{"compound": "rhombohedral cesium lead fluoride", "system": "neutral vacant F site, 30-atom simulation cell", "method": "PBEsol", "net spin moment of the cell [μB]": 1, "largest spin moment on one atom [μB]": 0.067}
{"compound": "Ni₂MgSi₂", "system": "film, in (100) orientation,, approximately 11 Å thick, indexed in the unit cell of the ordered structure", "method": "mBEEF", "density of states within about 0.2 eV of the Fermi level [states/eV per atom]": 0.443}
{"compound": "(001)-oriented IrCa₂Sr surface", "space_group": "Cmcm", "system": "slab thickness = 13.8 Å", "method": "r2SCAN", "work function [eV]": 2.78}
{"compound": "MgZnO2", "space_group": "P4/nmm", "method": "mBEEF", "remark": "doubtful: it includes the strain energy of another functional's geometry", "formation energy [eV/atom]": -2.22}
{"compound": "Mn5Co", "space_group": "Cmmm", "method": "SevenNet-l3i5 (machine-learned potential)", "shear modulus (Hill average) [GPa]": 119.9, "Young's modulus (Hill average) [GPa]": 318.3, "Poisson's ratio (Hill average)": 0.328, "longitudinal speed of sound in a polycrystal [km/s]": 7.363, "transverse speed of sound in a polycrystal [km/s]": 3.727, "elastic Debye temperature [K]": 564.5}
{"compound": "SnGe₂STe₂", "space_group": "P3m1", "system": "Pb dopant on a Ge site (next to 3 S and 3 Te), 1-in-8 replacement", "method": "r2SCAN", "lattice constant a [Å]": 4.186, "lattice constant c [Å]": 11.09, "mean distance from the doped site to its 6 nearest neighbours [Å]": 3.098, "change in volume per atom [%]": 2.585}
{"compound": "(001)-oriented Pd₃Ta surface", "space_group": "Pmmn", "system": "slab thickness = 14.5 Å", "method": "MS-PBEl", "density of states within about 0.2 eV of the Fermi level [states/eV per atom]": 0.526}
{"compound": "In₃ZnAg₃", "space_group": "P6₃/mmc", "method": "HSE06", "density of states within about 0.4 eV of the Fermi level [states/eV per atom]": 0.278}
{"compound": "MoMnIr2", "space_group": "P4/mmm", "system": "neutral N interstitial, 32-atom cell, from the pure elements", "method": "r2SCAN", "remark": "doubtful: it includes the strain energy of another functional's geometry", "formation energy [eV]": 0.98}
{"compound": "α′-Ag3In", "space_group": "Pm-3m", "system": "Bi substituting for In, 1 in 8", "method": "r2SCAN", "remark": "doubtful", "substitution energy [eV]": 0.67}
{"compound": "PtSn₂TaSe₈", "space_group": "Pm", "system": "neutral vacant Se site (site 2 of 8), 36-atom simulation cell", "method": "r2SCAN+D3(BJ)", "mean outward shift of the defect site's first shell of neighbours [Å]": 0.186, "largest shift of a host atom [Å]": 0.543}
{"compound": "LiLaCd₄", "space_group": "Pmma", "method": "r2SCAN", "volume [Å³/atom]": 23.1}
{"compound": "BiSrO₃", "system": "film, in (112̄0) orientation,, approximately 12 Å thick, indexed in the ordered unit cell, with Se on the outermost O sites", "method": "HSE06", "theoretical smallest direct gap [eV]": 1.649}
{"compound": "PdNi₃Ti₄Hf₄", "space_group": "Pm", "method": "r2SCAN+rVV10", "formation energy [eV/atom]": -0.35}
{"compound": "(110)-oriented CrMo₂W surface", "space_group": "P4/mmm", "system": "slab thickness = 8.7 Å", "method": "WC", "remark": "doubtful: it includes the strain energy of another functional's geometry", "surface energy [J/m2]": 3.18}
{"compound": "(101̄0)-oriented SnHgCa surface", "space_group": "P6₃mc", "system": "slab thickness = 16.6 Å", "method": "LDA", "remark": "doubtful: it includes the strain energy of another functional's geometry", "surface energy [J/m2]": 1.12}
{"compound": "CoIr₄", "system": "film, in (0001) orientation,, ≈11-Å-thick layer, film plane {111} in the underlying cubic frame, outermost Ir exchanged for Rh", "method": "r2SCAN", "density of states within about 0.2 eV of the Fermi level [states/eV per atom]": 1.248, "spin polarisation near the Fermi level [%]": -10.09, "largest spin moment on one atom [μB]": 1.877}
{"compound": "(100)-oriented InPt₂Y₂ surface", "space_group": "P4/mbm", "system": "slab thickness = 7.7 Å", "method": "r2SCAN", "mean distance to the nearest neighbour [Å]": 2.849, "distance between the film's outermost nuclei [Å]": 6.181, "shortest distance between two atoms [Å]": 2.807}
{"compound": "mitrofanovite Pt₃Te₄", "space_group": "R3̄m", "system": "Au dopant on a Pt site (next to 6 Te), 1-in-12 replacement", "method": "TM", "remark": "doubtful: it includes the strain energy of another functional's geometry", "substitution energy [eV]": 1.30}
{"compound": "BiAu", "system": "film, in (001) orientation,, roughly 12 angstroms thick", "method": "optB88-vdW", "work function [eV]": 4.71}
{"compound": "(100)-oriented AlCd₂AgO₄ surface", "space_group": "I4̄2m", "system": "slab thickness = 5.1 Å", "method": "r2SCAN+rVV10", "electron affinity [eV]": 5.20}
{"compound": "double perovskite ReCoBa₂O₆", "method": "PBEsol+U", "remark": "not the ground state", "largest spin moment on one atom [μB]": 2.213}
{"compound": "platinum disulfide", "space_group": "R3̄m", "system": "two-dimensional (2D) nanosheet, 2-layer slab", "method": "HSEsol", "ionization potential [eV]": 6.56}
{"compound": "Sc4Se3Te3", "space_group": "C2/m", "method": "HSE06+D3", "theoretical band gap [eV]": 1.00}
{"compound": "Al₂CoRh₂CrTi₂", "space_group": "P4̄m2", "system": "Ru dopant on a Rh site (site 1 of 2), 1-in-8 replacement", "method": "MACE-MPA-0 (machine-learned potential)", "substitution energy [eV]": 0.27}
{"compound": "cobalt(III) chloride", "space_group": "R3̄", "system": "two-dimensional (2D) nanosheet, 3-layer slab", "method": "rev-vdW-DF2", "cleavage energy [J/m2]": 0.25}
{"compound": "BiY₈Te₄Se₃", "space_group": "R3̄m", "method": "r2SCAN", "lattice constant a [Å]": 8.519, "lattice constant c [Å]": 21.10}
{"compound": "LaH₂I", "space_group": "R3̄m", "system": "two-dimensional (2D) nanosheet, 2-layer slab", "method": "optB88-vdW", "hole mass (harmonic mean over directions) [m_e]": 0.401}
{"compound": "YbIr2", "space_group": "Fd-3m", "system": "neutral Ir vacancy, 24-atom cell", "method": "r2SCAN", "mean outward shift of the defect site's first shell of neighbours [Å]": 0.025, "largest shift of a host atom [Å]": 0.070}
{"compound": "SnCdNa₂S₄", "space_group": "I4̄", "system": "Li dopant on a Na site (site 2 of 2), 1-in-8 replacement", "method": "PBEsol", "theoretical widest gap near the Fermi level [eV]": 1.918, "theoretical gap between filled and empty levels [eV]": 1.918}
{"compound": "Co₅Fe", "space_group": "P6̄2m", "system": "Pd dopant on a Co site (next to 10 Co and 2 Fe), 1-in-30 replacement", "method": "r2SCAN", "density of states within about 0.4 eV of the Fermi level [states/eV per atom]": 0.918, "spin polarisation near the Fermi level [%]": -72.78, "net spin moment of the cell [μB]": 65.29, "largest spin moment on one atom [μB]": 2.751}
{"compound": "AlIn₄P₄Sb", "space_group": "Cm", "system": "neutral vacant In site (site 2 of 4), 30-atom supercell, referenced to the pure elements", "method": "SCAN+rVV10", "remark": "doubtful: it includes the strain energy of another functional's geometry", "formation energy [eV]": 4.04}